DFT results

With DFT-r2SCAN, we obtain for La5CuPb3 in P63/mcm, hexagonal a nearest neighbours (La–Cu) of 3.07 Å and a nearest neighbours (La–Pb) of 3.31 Å.